Computed values

AlCl2* dissociation to AlCl* + Cl* at the (0001) surface of ruthenium by harmonic transition-state theory on rev-vdW-DF2 (remark: this method missed its lab check on barriers) → base-10 logarithm of the forward reaction rate constant in s⁻¹ at 200 °C 12.0, base-10 logarithm of the forward reaction rate constant in s⁻¹ at 300 °C 12.1, base-10 logarithm of the forward reaction rate constant in s⁻¹ at 400 °C 12.1, log10 of the reverse rate constant in s⁻¹ at 300 °C, per site at unit coverages 8.2
the reaction BHOC(CF3)(CHC(CF3)(O))* → hfac* + BH* on Ir(211), hfac: hexafluoroacetylacetonate by harmonic transition-state theory on RPBE//rev-vdW-DF2 → base-10 logarithm of the forward reaction rate constant in s⁻¹ at 200 °C 5.2, base-10 logarithm of the forward reaction rate constant in s⁻¹ at 300 °C 6.6, base-10 logarithm of the forward reaction rate constant in s⁻¹ at 400 °C 7.6, log10 of the reverse rate constant in s⁻¹ at 300 °C, per site at unit coverages 0.1
elementary step *MoO(N(CH3)2) → *MoO + *N(CH3)2 on the (110) surface of molybdenum by harmonic transition-state theory on rev-vdW-DF2 (remark: this method missed its lab check on barriers; no saddle, as the path falls straight to the products) → base-10 logarithm of the forward reaction rate constant in s⁻¹ at 200 °C 7.4, base-10 logarithm of the forward reaction rate constant in s⁻¹ at 300 °C 8.3, base-10 logarithm of the forward reaction rate constant in s⁻¹ at 400 °C 8.9, log10 of the reverse rate constant in s⁻¹ at 300 °C, per site at unit coverages 11.1
the reaction SiN* → N* + Si* on Rh(111) by harmonic transition-state theory on r2SCAN+rVV10//rev-vdW-DF2 (remark: the same calculation in rev-vdW-DF2 missed its lab check on barriers; the slab's lower magnetic state isn't used) → base-10 logarithm of the forward reaction rate constant in s⁻¹ at 200 °C 9.0, base-10 logarithm of the forward reaction rate constant in s⁻¹ at 300 °C 9.6, base-10 logarithm of the forward reaction rate constant in s⁻¹ at 400 °C 10.1, log10 of the reverse rate constant in s⁻¹ at 300 °C, per site at unit coverages 4.3
reaction Cu(cyclo[CCH2CH2CHCHCH2CH2CH])* → Cu* + cyclo[CCH2CH2CHCHCH2CH2CH]* on Al-terminated θ-CuAl2(001) by harmonic transition-state theory on RPBE//rev-vdW-DF2 (remark: the surface itself rearranges; the saddle has no imaginary mode on a rigid slab) → base-10 logarithm of the forward reaction rate constant in s⁻¹ at 200 °C 9.4, base-10 logarithm of the forward reaction rate constant in s⁻¹ at 300 °C 10.0, base-10 logarithm of the forward reaction rate constant in s⁻¹ at 400 °C 10.5, log10 of the reverse rate constant in s⁻¹ at 300 °C, per site at unit coverages 9.4
dissociation of adsorbed CH2NH2 into CH2NH* and H* on Si-terminated TaSi2(10-12) by harmonic transition-state theory on RPBE//rev-vdW-DF2 → base-10 logarithm of the forward reaction rate constant in s⁻¹ at 200 °C 1.1, base-10 logarithm of the forward reaction rate constant in s⁻¹ at 300 °C 3.2, base-10 logarithm of the forward reaction rate constant in s⁻¹ at 400 °C 4.7